First-principles data

TiIrCoSi (space group F-43m), (110) surface, 6.3 Å film; DFT-PBEsol (remark: not the ground state); magnetic moment: 0.03 μB per atom
WO3 (space group No. 221), Ir-for-W substitution (Ir(W)), substituted fraction x = 1/8; DD-RSH-CAM; computed gap between filled and empty levels: 0.676 eV
MgSO4 (space group No. 141), (110) face, d_slab = 11.6 Å; HISS; computed smallest direct gap: 8.243 eV
Sn2SiGe2 (space group No. 12); TM (remark: doubtful: it includes the strain energy of another functional's geometry); formation energy: 0.12 eV per atom